Calculated properties

Within WC, Ba6SSe3Te2 [C2/m] (-2.4% biaxial strain in the (100) plane) is found to have a computed band gap Eg of 1.8 eV.
CsInZnF6 [P312] was studied in DD-r2SCANH, where its computed band gap Eg equals 10.4 eV.
La3CuZrS7 [P63] (+2.4% biaxial strain in the (10-10) plane) was studied in GGA-PBEsol, where its computed band gap Eg equals 1.8 eV.
Within r²SCAN, TaMn2B [Cmcm] is found to have a computed band gap Eg of 0.0 eV.
Within r²SCAN, Lu2SbO2 [I4/mmm] is found to have a computed band gap Eg of 0.0 eV.
Within rev-vdW-DF2, ordered Sb2S0.5Se1.5Te [R3m] is found to have a computed band gap Eg of 0.3 eV.
Within DD-RSH-CAM, C6HBr2N3O6 [C2] (at 1.5 GPa) is found to have a computed band gap Eg of 4.7 eV.
Within HSE, WC-type ZrTe is found to have a computed band gap Eg of 0.0 eV.
CsRbAgSb [P2_1/m] was studied in TASK, where its computed band gap Eg equals 2.1 eV.
InSiTe3 [P-31m] (+3% shear strain between [11-20] and [1-100]) was studied in LDA+SOC (remark: doubtful: the gap is so narrow that the bands may be crossed or inverted), where its computed band gap Eg equals 0.1 eV.
Al2TaC2 [C2/m] (Immm order) was studied in TASK, where its computed band gap Eg equals 0.0 eV.
Within HSE, Ga3B3As4P2 [P3m1] is found to have a computed band gap Eg of 0.9 eV.